Simulation summary

At the M11 level, Ga7AlAsSb7 (R3m) shows a computed largest spacing between adjacent energy levels near the Fermi level of 3.812 eV and a computed HOMO-LUMO energy gap ΔE_HL of 3.812 eV.
At the DFT-LDA level, the (10-10) hexagonal Mg2Tl surface (P-62m) (d_slab = 14.1 Å) (remark: doubtful: it includes the strain energy of another functional's geometry) shows a surface formation energy of 0.68 J/m².
According to GGA-PBEsol, Sc2Pt5Zn (Pbam) has a cell volume per atom of 15.3 Å3/atom.
According to optB86b-vdW, Se substituting for Br in Fr2LaAgBr6 (Fm-3m) (1 in 18) has a cell spin magnetic moment of 1.001 Bohr magnetons and a max. atomic spin moment m_s of 0.306 Bohr magnetons.
At the SCAN level, the (10-10) trigonal Ca2H3Br surface (P-3m1) (d_slab = 10.0 Å) (remark: doubtful: it includes the strain energy of another functional's geometry) shows a surface formation energy of 0.95 J/m².
According to HSE, a neutral copper vacancy in cubic Sc2PdCu (Fm-3m) (32-atom supercell) has a mean density of states in a window of roughly ±0.4 eV centred on E_F of 0.561 states/eV per atom.
At the MACE-MPA-0 (machine-learned potential) level, orthorhombic Th4N2Bi2SO (C222) shows an E_form of -1.69 eV/atom.
According to r2SCAN+rVV10, sulfur-site nitrogen (next to 2 Sn and 1 Ti) in rhombohedral TiSn3S8 (R-3m) (site fraction 1/16) has a computed largest spacing between adjacent energy levels near the Fermi level of 0.785 eV and a computed HOMO-LUMO energy gap ΔE_HL of 0.000 eV.
At the BLYP level, the (010) monoclinic Ni3Sb2As2 surface (P2_1/c) (d_slab = 15.9 Å) shows a work function Φ of 4.22 eV.
According to DFT-LDA, a (001)-oriented slab of MgCu4P2 (~9 Å thick, indexed on the ordered crystal's axes) has a computed band gap of 0.00 eV.
At the r²SCAN level, the (11-20) surface of Mo3Ru2Ni (P-6m2) (4.1 Å film) shows a computed band gap of 0.00 eV.
According to HSE, K3Ag2AuAs2 (C2/m) has a G_H of 10.28 GPa, an E_Hill of 26.98 GPa, a ΔE_mix vs. R-3m K3Au3As2 and R-3m K3Ag3As2 of -6.740 meV atom⁻¹, a Poisson's ratio (Voigt–Reuss–Hill average) of 0.313, a polycrystalline longitudinal elastic wave velocity v_l of 2.754 km s⁻¹ and a polycrystalline transverse sound velocity of 1.438 km s⁻¹.
At the HSE level, arsenic-site bismuth in trigonal BaHfAs2O8 (P-3) (25% Bi doping) shows a cell length a of 5.437 angstrom, a c lattice constant of 7.693 angstrom, an average bond length at the dopant site (4 nearest neighbors) of 1.968 angstrom and a per-atom volume change ΔV/V_0 of 2.900 %.
At the r²SCAN level, lanthanum-site hafnium in tetragonal LaVO4 (site fraction 1/8) shows a cell length a of 7.371 angstrom, a c lattice constant of 6.490 angstrom, an average bond length at the dopant site (8 nearest neighbors) of 2.258 angstrom and a per-atom volume change ΔV/V_0 of -3.360 %.
According to r²SCAN, the (110) tetragonal Pd4NiAl5 surface (P4/mmm) (d_slab = 8.5 Å) has a surface formation energy of 1.39 J/m².
At the r2SCAN-L level, Se substituting for C (site 2 of 2) in Lu4B3C4 (P2/m) (1 in 16) shows a mean density of states in a window of roughly ±0.4 eV centred on E_F of 0.207 states/eV per atom.